DFT results

formula	case	functional	remark	lower bound on the orders of magnitude by which uptake is faster on Ru(0001) than on SiOCH at 150 °C	upper limit of log10(R_Ru(0001)/R_SiOCH) for uptake at 150 °C
bare Ru(0001) versus methylated amorphous SiO2 (a model of SiOCH), with 2.8 Si-CH3 and 1.4 OH per nm²	initial uptake of bis(ethylcyclopentadienyl)ruthenium after the inhibitor (dimethylamino)trimethylsilane (100 Pa; a layer with a one-molecule gap in each cell wherever it stays, which leaves SiOCH with none), precursor at 10 Pa	transition-state theory on rev-vdW-DF2//r2SCAN+rVV10 (no better than guessing on published processes)	this method missed its lab check on sticking probabilities; first steps on ideal surfaces, not a film's selectivity; one patch of a glass that a learned potential made; the limits are for a further step that takes 1 s or no time; the slab may have a lower form; this approach missed its lab check on selectivity; uptake on Ru(0001) may be too high; uptake on SiOCH may be too high	19.1	22.0